Computed values

FeNi2Rh in P4/mmm, No. 123 was studied in DFT (PBEsol), where its theoretical band-gap energy equals 0.00 eV. Within LC-ωPBE, AsBr2ClSr3 in P4/mmm, No. 123 (+1% biaxial strain in the (001) plane) is found to have a theoretical band-gap energy of 7.12 eV. Within HSE06+D3(BJ), Al2Se3S2 in Cm (on the lattice of In2Se3S2) is found to have a theoretical band-gap energy of 1.84 eV. Within DFT (r2SCAN), Rh2Ta in Immm, No. 71 (on the lattice of TaPt2) is found to have a theoretical band-gap energy of 0.00 eV.